Simulation summary

With LDA on r2SCAN+rVV10 geometries, we obtain for a vacuum-separated HfO2 (001) slab containing 8 cation planes and constructed from the non-centrosymmetric orthorhombic structure (space group Pca2_1) (after in-plane cell relaxation, using pre-relaxation areas, no surface passivation, c as polar axis, P+ and P− faces as cut) (remark: not checked against measurements; the film left that phase as it relaxed, and what it became depends on the search) a surface excess energy per unit area relative to the parent crystal, averaged over both sides of 1.591 J/m^2, an energy measured from that of the bulk P21/c monoclinic structure of 373.8 meV per cation and a vacuum level of the positively polarized surface relative to the negatively polarized surface of 0.00 eV.
Calculations on a vacuum-separated ZrO2 (101) slab containing 4 cation planes and constructed from the non-centrosymmetric orthorhombic structure (space group Pca2_1) (polar axis along c, clean surfaces) with r2SCAN+rVV10 (remark: not checked against measurements; includes the effect of the field from its faces' net charge) yield a surface excess energy per unit area relative to the parent crystal, averaged over both sides of 1.969 J/m^2 and an energy measured from that of the bulk P21/c monoclinic structure of 1174.0 meV per cation.